Computed values

## monoclinic HfO2 [P21/c], Y–C complex (YHf–CO), charge +3, on the O site with 3 Hf at 2.04 to 2.14 Å, atom: Y with 6 O at 2.15 to 2.35 Å and 1 C at 2.70 Å, part of the defect
r2SCAN ΔSCF results
remark: such values missed their lab check, which had only other elements
Y 3d core-level shift with respect to Y_Hf in the -1 charge state: 1.42 eV
Y 3d initial-state CLS vs. Y_Hf (q = -1): 1.47 eV
final-state contribution to the Y 3d core-level shift relative to Y on the Hf site in charge state -1: -0.05 eV